HISS gives VRh(100) [#65] (8.6-Å-thick slab) (remark: doubtful: it includes the strain energy of another functional's geometry) a surface energy of 3.36 J/m².
EAM (force field) gives the (110) surface of TaCoCuAl [F-43m] (8.4 Å film) a surface energy of 1.31 J/m².
PBEsol predicts that Mg<sub>5</sub>ZnO<sub>6</sub>(110) [#115] (11.9-Å-thick slab) has a surface energy of 1.04 J/m².
r2SCAN gives Y<sub>2</sub>RhPd(110) [#225] (7.3-Å-thick slab) a surface energy of 1.25 J/m².
PBEsol gives the (10-10) surface of PtNi3 [R-3m] (6.0 Å film) a surface energy of 2.30 J/m².
r²SCAN+rVV10 gives YNiZn<sub>3</sub>(001) [#11] (13.0-Å-thick slab) a surface energy of 1.46 J/m².
PBEsol gives the (100) surface of AgGa2AsSe2 [I-4m2] (10.0 Å film) a surface energy of 0.48 J/m².
HSEsol gives Pt<sub>2</sub>Au(110) [#139] (7.9-Å-thick slab) (remark: doubtful: it includes the strain energy of another functional's geometry) a surface energy of 1.92 J/m².
r²SCAN+D3(BJ)-ATM predicts that Mg<sub>2</sub>NbPd<sub>3</sub>(110) [#123] (8.2-Å-thick slab) has a surface energy of 1.77 J/m².
r²SCAN+D4 gives orthorhombic antiperovskite Sr<sub>3</sub>SiO(001) (3.5-Å-thick slab) a surface energy of 0.76 J/m².
PET-OMAD-S (machine-learned potential) gives the (110) surface of YAlC [Cmcm] (16.2 Å film) a surface energy of 2.08 J/m².
r2SCAN predicts that the (11-20) surface of BaRhCu2 [R-3m] (4.3 Å film) has a surface energy of 1.12 J/m².
MACE-MPA-0 (machine-learned potential) predicts that the (100) surface of Rb2PdSe2 [Immm] (5.7 Å film) has a surface energy of 0.51 J/m².
r2SCAN predicts that the (11-20) surface of Hf4AuGeN2 [P-6m2] (4.8 Å film) has a surface energy of 1.84 J/m².
BEEF-vdW predicts that the (10-10) surface of ZnSnF6 [R-3] (7.6 Å film) (remark: doubtful: it includes the strain energy of another functional's geometry) has a surface energy of 0.71 J/m².
MS-PBEl predicts that Ba<sub>3</sub>Ga<sub>4</sub>Si<sub>2</sub>(110) [#12] (16.2-Å-thick slab) (remark: doubtful: it includes the strain energy of another functional's geometry) has a surface energy of 0.74 J/m².
HISS predicts that Au<sub>12</sub>Ge(001) [#204] (3.8-Å-thick slab) (remark: doubtful: it includes the strain energy of another functional's geometry) has a surface energy of 0.96 J/m².
HISS predicts that Sr<sub>2</sub>Cu(100) [#140] (11.4-Å-thick slab) (remark: doubtful: it includes the strain energy of another functional's geometry) has a surface energy of 0.36 J/m².
PBEsol predicts that TiMo<sub>2</sub>(110) [#139] (11.0-Å-thick slab) has a surface energy of 2.73 J/m².
r2SCAN gives Sc<sub>3</sub>Ir<sub>2</sub>Ga<sub>4</sub>(110) [#12] (7.8-Å-thick slab) a surface energy of 1.67 J/m².
AM05 gives the (11-20) surface of La6RhCo2 [P-31m] (10.4 Å film) (remark: doubtful: it includes the strain energy of another functional's geometry) a surface energy of 1.03 J/m².
PBEsol predicts that the (110) surface of B2 RhGa [Pm-3m] (6.4 Å film) has a surface energy of 1.53 J/m².
r²SCAN+SOC gives CsHg<sub>2</sub>GaSe<sub>4</sub>(010) [#23] (12.4-Å-thick slab) (remark: doubtful: it includes the strain energy of another functional's geometry) a surface energy of 0.13 J/m².
PBEsol+D3(BJ) gives BeCdSSe(11-20) [#156] (13.3-Å-thick slab) (remark: doubtful: it includes the strain energy of another functional's geometry) a surface energy of 0.42 J/m².